First-principles data

[GGA-PBE] NaSr2Ta3O10 (P4/mmm) (remark: doubtful): directionally averaged hole effective mass (harmonic mean) = 2.007 m0
[MACE-MPA-0+D3(BJ) (machine-learned potential)] HfZrO4 (hafnium zirconium oxide) (Pmmn), under an applied pressure of 8 GPa: V/N = 10.9 Å³/atom
[GGA-PBEsol] PbZnTe2 (lead zinc telluride) (P-4m2), fixed CdZnTe2 cell: computed electronic band gap = 0.00 eV
[GGA-PBE] Cr3MnSi4 (chromium manganese silicide) (R3), under biaxial strain of +1.6% in the (0001) plane (remark: doubtful): net magnetization = 0.39 μB/atom
[GGA-PBE] Al2In4N3Sb3 (P3m1): density of states within about 0.4 eV of the Fermi energy = 0.202 states/eV per atom
[GGA-PBE] tetragonal KSbF6 (P42/mcm): V/N = 18.4 Å³/atom
[GGA-PBE] Pt: density of states within about 0.2 eV of the Fermi energy = 1.881 states/eV per atom, average band velocity magnitude at E_F = 4.051 10⁵ m/s, G_VRH = 55.56 GPa, Young's modulus (Voigt–Reuss–Hill average) = 155.2 GPa, elastic stiffness coefficient c11 = 307.9 GPa, elastic stiffness coefficient c12 = 220.4 GPa [experimental value: shear modulus 61 GPa (fcc, commercial purity), Young's modulus 168 GPa (293 K), C11 347 GPa (cubic, single crystal, 298 K), C12 250.7 GPa (cubic, single crystal)]
[DFT-LDA] Ca3MnO4 (calcium manganese oxide) (P4/mmm) (remark: not the ground state): net magnetization = 0.62 μB/atom
[DFT-LDA] MgPbSSe (P4/mmm) (remark: doubtful): frequency of the lowest Γ-point optical mode (negative values denote imaginary frequencies) = 60.81 cm-1
[DFT-LDA] Al2AsSb (R3m): directionally averaged hole effective mass (harmonic mean) = 0.199 m0
[GGA-PBE] W2MoO9 (Cmmm), +1% biaxial strain in the (010) plane: V/N = 15.5 Å³/atom
[GGA-PBEsol] Zr2Ti2NbN5 (Immm), at 4 GPa: lattice parameter a = 3.086 Å, cell parameter along the b axis = 4.388 Å, c lattice constant = 15.45 Å, crystal density = 7.003 g/cm3, average nearest-neighbor distance ⟨d_NN⟩ = 2.159 Å, minimum first-shell distance around Ti = 2.139 Å
[SCAN] Al3In2P3As2 (R3m): computed electronic band gap = 1.67 eV
[revPBE] Sn2GeC (P-4m2), (001) plane strained biaxially by +2%, remaining dimensions unchanged: computed electronic band gap = 0.00 eV
[GGA-PBE] Ge5Si3 (Cm): minimum first-shell distance around Ge = 2.412 Å, longest Ge bond length in the first coordination shell = 2.508 Å
[GW (G₀W₀@LDA)] cubic diamond (C): computed smallest direct gap = 7.387 eV [experimental value: smallest direct gap 7.02 eV (diamond, single crystal, 295 K, type IIb, optical)]
[HSE06@PBE] antifluorite Rb2S (Fm-3m): computed electronic band gap = 3.00 eV
[GGA-PBEsol] InGa2AlP4 (indium gallium aluminum phosphide) (Pm), under biaxial strain of +0.5% in the (010) plane: strain-induced change in total energy = 0.565 meV per atom, mean in-plane normal stress in the tension-positive convention = 0.817 GPa
[PBE0] Al2AsP (P-4m2), on the lattice of Ga2AsP: computed smallest direct gap = 2.884 eV
[DFT-LDA] InBi3Se3Te3, two-dimensional crystal: ionization energy = 5.84 eV
[GGA-PBEsol] AlBN2 (P-4m2) (remark: doubtful): directionally averaged hole effective mass (harmonic mean) = 0.711 m0
[GGA-PBEsol] Mg2Pt3O8 (R-3m), +3% biaxial strain in the (10-10) plane, other dimensions held: average nearest-neighbor distance ⟨d_NN⟩ = 2.055 Å, minimum first-shell distance around O = 2.007 Å, longest O bond length in the first coordination shell = 2.263 Å
[GGA-PBEsol] GeSiO4 (Cmmm), uniaxial strain ∥ [100]: -1.5%: frequency of the lowest Γ-point optical mode (negative values denote imaginary frequencies) = 176.5 cm-1, orientationally averaged electronic relative permittivity ε_r,∞ = 3.873
[PET-OMAD-S (machine-learned potential)] KBC7 (Amm2) (remark: without LO-TO splitting): ω_max(Γ) = 1475 cm-1